DFT results

We ran r2SCAN on HSE06 geometries on a pair made of substitutional Y on the Zr site and substitutional N on the O site in zircon (O4SiZr) (charge 0, spin 1, about Cs symmetry, nucleus: Y with 7 O at 2.20 to 2.38 Å and 1 N at 2.69 Å, part of the defect, 2.69 Å from the atom with the most spin) (remark: the isotropic part lacks core polarization) and found that its ⁸⁹Y isotropic hyperfine coupling constant is 1.22 MHz and its Y-89 axial HFCC b (A∥ = a_iso + 2b) is -1.26 MHz. When the reaction Al-O + HBr → Al-Br + H-O of one molecule with one Al-O bond in amorphous Al3O3N (at one 1.93 Å bond picked for a low product, with the attacked Al bonded to 5 O, and the leaving O to 3 Al at angles of 113° and 124° to the bond) is calculated with r2SCAN+rVV10 (remark: this method missed its lab check on reaction energies; a learned potential made the glass; other bonds change too; the search is unsure in glasses with a metal; the molecule falls apart with no barrier), the overall reaction energy from the free gas molecule and guest-free glass to the product (negative if downhill) is 0.78 eV. We ran RPBE//r2SCAN+rVV10 on the reaction Sb(CH3)3(g) → Sb(CH3)2* + CH3* (dissociative adsorption) at the two atoms of one dimer (bare As and bare As) on clean β2(2×4) reconstruction of InAs(001) (the dimer is a top one, 2.96 nm² cell) (remark: not checked against measurements) and found that its reaction energy relative to the separated reactants, product at the best site found is 0.42 eV. We ran PBEsol on r2SCAN geometries on vacancy-mediated Si diffusion in AlSc (space group Pm-3m) (starting from Si on Sc's site and a vacancy of Sc, whose lowest pair has Si moved to Al's site, rich limits set by the pure elements or spontaneous vacancies, ignoring other compounds) (remark: the same calculation in r2SCAN missed its lab check; the whole cell distorts, so it may depend on the cell's size; may not be converged with the cell's size; diffusion in real samples may be far faster) and found that its Sc-rich activation energy for diffusion via equilibrium vacancies is 2.08 eV and its Al-rich activation energy for diffusion via equilibrium vacancies is 1.15 eV. When I_i migration in RhSi (space group Pnma) (at rest I takes a site of Si and pushes that atom out, at the highest saddle for diffusion in three dimensions, I next to 3 Rh and 3 Si, host Rh/Si displaced off the lattice sites) is calculated with DFT (r2SCAN), the I LVM energy (lowest of 3 modes, fixed host) is 17 meV, the second-lowest of the three local vibrational mode energies of I (host atoms fixed) is 18 meV and the energy of the highest of the three local vibrational modes of I in a frozen host lattice is 29 meV. When the band of the wag of SiH2 bonded to N and O (mixed with the scissor of SiH2 bonded to N and O; one mode per cell) at the reacting site before the step O-SiH2(NEt2)* + H2O → O-SiH2(OH)* + HNEt2 (earlier: SiH2(NEt2)2 binds at O-H and loses NEt2 as HNEt2) on amorphous InGaZnO4 with 6.9 OH per nm² (1.2 nm² cell) is calculated with r2SCAN+rVV10 (remark: not checked against measurements; one small patch, and a learned potential made the glass), the integrated IR absorption intensity per cell, polarised along the surface normal is 0.0 km/mol. We ran transition-state theory on HSE06-D3(BJ)//r2SCAN+rVV10 on the reaction O-H* + GaI3 → O-GaI2* + HI (first ligand exchange) on hydroxylated (010) surface of β-Ga2O3 with terminal and bridging OH densities of 5.8 and 5.8 nm⁻², respectively (1.37 nm² cell) (remark: r2SCAN+rVV10 missed its lab check on barriers; a lower path may exist) and found that its base-10 logarithm of the rate constant (s⁻¹) at 100 °C, with the adsorbed state as the initial state is -7.8, its base-10 logarithm of the rate constant (s⁻¹) at 200 °C, with the adsorbed state as the initial state is -3.5, its base-10 logarithm of the rate constant (s⁻¹) at 300 °C, with the adsorbed state as the initial state is -0.7 and its base-10 logarithm of the rate constant (s⁻¹) at 400 °C, with the adsorbed state as the initial state is 1.3. When the antipolar Pbca phase of ZrO2 with Mg and W substituted on 6.25% and 6.25% of the cation sites, respectively (stress-free, one quasi-random Zr28Mg2W2O64 cell) is calculated with DFT (r2SCAN) (remark: not checked against measurements), the shortest edge length of the pseudo-cubic unit cell is 5.023 Å, the middle pseudocubic lattice parameter is 5.083 Å and the longest cell edge in the pseudocubic setting is 5.246 Å. When the solute W on the (0001) surface of Ru (space group P6_3/mmc) (unreconstructed, with the B step (close-packed, with a triangular microfacet), on the vicinal (01-19) surface with terraces 10.5 Å wide on average, between A and B steps in turn, one W per 8.1 Å of step, with W attached to the step as an adatom) is calculated with RPBE on rescaled PBEsol geometries, the magnetic moment on the W atom is 0.0 μ_B. When Zr on Hf's site next to interstitial O in monoclinic HfO2 (space group P21/c) (charge -1, spin 1/2, about C1 symmetry, nucleus: Hf with 8 O at 2.05 to 2.32 Å, 2.18 Å from the atom with the most spin) is calculated with DD-PBE0 on HSE06 geometries (remark: this charge is never the stable one), the Voronoi spin population of the atom is -0.012 electrons. When substitutional Co on the B site in cubic BN (net spin 2 μB at charge 0 and 3 μB at charge -1) is calculated with DD-r2SCAN (remark: from an extrapolated curve; such barriers missed their lab check, and real ones can be far lower), the height of the crossing point above the initial-state minimum in the configuration coordinate diagram, hole capture at q = -1 is 1.74 eV. When a lone Hf adatom at a step of Pt(100) whose edge runs along a close-packed row is calculated with RPBE (remark: the same calculation in r2SCAN+rVV10 missed its lab check on barriers; the adatom is metastable, as it's lower once it enters or rearranges the surface), the E_d on the upper terrace (hop mechanism) is 1.500 eV, the energy barrier for hops parallel to the step, at its lower edge is 0.809 eV, the E_a for step descent by hopping (initial state at the upper step edge) is 1.782 eV, the Ehrlich–Schwoebel barrier for hopping (step-descent saddle energy minus terrace saddle energy) is 0.574 eV, the energy barrier for an adatom at the upper step edge to descend by exchange with a step-edge atom is 0.381 eV and the Ehrlich–Schwöbel barrier via atomic exchange (saddle-point energy at the step minus that on the terrace) is -0.827 eV. When a C atom (in C6H16HfN2; bonded to 3 H and N; one of 2 alike) of the adsorbed product of the step N-H* + N-Hf(NEtMe)3* → (N)2Hf(NEtMe)2* + HNEtMe (earlier: Hf(NEtMe)4 binds at N-H and loses NEtMe as HNEtMe) on NH2/NH-terminated β-Si3N4(0001) with 6.0 NH2 nm⁻² and 6.0 NH nm⁻² (coverage 0.67 per nm²) is calculated with PBEsol ΔSCF on r2SCAN+rVV10 geometries (remark: not checked against measurements; the product may have lower forms), the C 1s core-level shift (CLS) vs. C bonded to 3 H and N in gas-phase TEMAH, averaged over 4 such atoms is -1.12 eV. When Pt(MeCp)Me3 adsorbed on bare Si(100), with buckled dimers (p(2×2)) (coverage 0.85 per nm², intact) is calculated with rev-vdW-DF2//r2SCAN+rVV10 (remark: the same calculation in r2SCAN+rVV10 missed its lab check; partly dissociated, with a bond stretched by over 18%; at best metastable, as a reacted form is lower in r2SCAN+rVV10), the adsorption energy, defined as E(adsorbate/surface) − E(surface) − E(free adsorbate) is -2.68 eV. When one Ag adatom at the A step of Au(111), the step with a square microfacet is calculated with transition-state theory on RPBE with r2SCAN+rVV10's prefactor (remark: the same calculation in r2SCAN+rVV10 missed its lab check on barriers), the k_edge per path for hopping along the step foot (T = 25 °C) is 1.7e+07 s⁻¹, the k_edge per path for hopping along the step foot (T = 100 °C) is 1.9e+08 s⁻¹, the k_edge per path for hopping along the step foot (T = 250 °C) is 3.1e+09 s⁻¹ and the k_edge per path for hopping along the step foot (T = 400 °C) is 1.4e+10 s⁻¹. We ran TASK on r2SCAN+rVV10 geometries on 2H-WS2 (P63/mmc) containing 2.3×10²¹ cm⁻³ substitutional F_S defects (6.25% of S sites) (bulk layered crystal, periodic array of neutral dopants, at the undoped r2SCAN+rVV10 lattice, site symmetry m, no spin-orbit coupling) (remark: not checked against measurements; another form is close in energy, and other methods may prefer it) and found that its host-core-aligned shift of the valence band maximum (VBM) with doping is -0.045 eV, its fraction of spectral weight preserved at the valence band edge is 95 %, its proportion of the VBM wavefunction residing on F is 0.6 % and its VB edge exchange splitting (minority spin minus majority spin) is 0.061 eV. We ran DFT (r2SCAN) on a pair made of substitutional Si on the Al site and substitutional O on the As site in AlAs (in its lowest form at each charge) (remark: not checked against measurements) and found that its P_min (q = 0), lowest principal value of the elastic dipole tensor P_ij (P > 0 for expansion) is -18.7 eV, its middle principal value of the elastic dipole tensor P_ij at q = 0 (positive = expands the crystal) is -18.7 eV and its elastic dipole tensor, max. principal value (q = 0, > 0 for expansion) is 0.2 eV. We ran DD-r2SCAN on Si on Ga's site next to Si on Ga's site in zinc-blende GaP (space group F-43m) (in its lowest form at each charge) (remark: not checked against measurements) and found that its lowest eigenvalue of the elastic dipole tensor in charge state +1, with the Fermi level at the VBM (positive for lattice expansion) is -8.1 eV, its intermediate principal double-force moment of the defect (elastic dipole, positive = expansive), charge +1, Fermi level at the top of the valence band is -7.4 eV and its P_1 in the +1 charge state for E_F = E_v (elastic dipole principal values ordered P_1 ≥ P_2 ≥ P_3, positive for dilatation of the crystal) is 5.8 eV. We ran DFT (r2SCAN) on a Ge dangling bond (backed by three Si) with added OH near the interface of SiO2 on relaxed Si0.75Ge0.25(001) (0.6 Å into the Si0.75Ge0.25 from interface 2) (remark: one site in one model; shallow levels aren't counted; a lower structure may be missing) and found that its stable charge state for E_F from E_V to E_C in Si0.75Ge0.25 is 0.00 e. When an O atom (bonded to 2 Ga and 1 Zn at 1.84 to 1.93 Å) in amorphous oxide of Ga and Zn in the atomic ratio 2:1 (defect-free, quenched sample 5) is calculated with DFT (r2SCAN) (remark: such values missed their lab check; a learned potential made the glass), the C_Q(¹⁷O) is 4.38 MHz and the asymmetry η_Q of the quadrupole coupling tensor is 0.53. When a Zn atom (bonded to 3 O and 1 H; to 4 O without the defect; 1.73 Å from the defect) at an O vacancy holding one H (charge +1; as H on metal; the missing O was bonded to 1 In and 2 Zn; nearest metals Zn at 1.7 Å, Zn at 1.9 Å, In at 2.2 Å, Zn at 3.3 Å and Zn at 3.5 Å) in amorphous oxide of In and Zn in the atomic ratio 1:1 is calculated with DFT (r2SCAN) (remark: not checked against measurements; a learned potential made the glass; without the cell's charged background, about 0.2 eV higher per unit of positive charge; with the core hole its sign may differ), the ΔE_B(Zn 1s, initial state) with respect to the pristine-film Zn average is 1.02 eV and the defect-induced initial-state shift in the Zn 1s binding energy of the same atom is 1.08 eV. We ran harmonic transition-state theory on rev-vdW-DF2 on the reaction SiICH3* → CH3* + SiI* on Si/Ti-terminated C54-TiSi2(131) (axes a < b < c) (remark: this method missed its lab check on barriers) and found that its log10 of the forward rate constant in s⁻¹ at 200 °C is -1.0, its log10 of the forward rate constant in s⁻¹ at 300 °C is 1.4, its log10 of the forward rate constant in s⁻¹ at 400 °C is 3.1 and its log10 of the reverse rate constant in s⁻¹ at 300 °C, per site at unit coverages is -1.1. We ran DFT (r2SCAN) on a single H trapped at an O vacancy in amorphous In–Si–O with an In:Si cation ratio of 5:1 (mean over sites) (remark: a learned potential made the glass; not checked against measurements; the RPA puts such levels lower in energy; some of its traps are shallow in r2SCAN, and may ionise in a larger cell; leaves out sites that trap nothing; at some sites another trap is over 1 eV lower) and found that its charge-state transition level (-1/+1) under the CBM is -1.14 eV and its +1/-1 defect level depth below the conduction band edge (positive = below E_C), after any hop to a lower-energy site in each charge state is -1.29 eV. We ran r2SCAN ΔSCF on r2SCAN+rVV10 geometries on an I atom (in I3Ti; bonded to Ti, and to Co of the surface) of reacted TiI4 (split into I3Ti (on Co and Si) and I (on Co and Si)) on clean Si-Co-Si trilayer-terminated CoSi2(111) (coverage 0.91 per nm²) (remark: not checked against measurements; other products may be lower) and found that its core-level I 3d5/2 binding-energy shift (relative to I bonded to Ti in gaseous titanium tetraiodide, after adding the adsorbate-free surface's work function) is -1.23 eV, its initial-state part of the I 3d5/2 shift (relative to I bonded to Ti in gaseous titanium tetraiodide, after adding the adsorbate-free surface's work function) is 1.16 eV and its final-state (screening) part of the I 3d5/2 shift (relative to I bonded to Ti in gaseous titanium tetraiodide, after adding the adsorbate-free surface's work function) is -2.39 eV.